DFT (LDA) gives SnAs3 [#25] a density of states within about 0.2 eV of the Fermi level of 0.433 states/eV per atom.
HSE12 predicts that SrPd7 [#225] (cell parameters taken from CaPd7) has a density of states within about 0.2 eV of the Fermi level of 0.803 states/eV per atom.
LAK predicts that TaWN2 [#31] has a density of states within about 0.2 eV of the Fermi level of 0.458 states/eV per atom.
r²SCAN+SOC predicts that Zr2V3Al [R-3m] has a density of states within about 0.2 eV of the Fermi level of 1.668 states/eV per atom.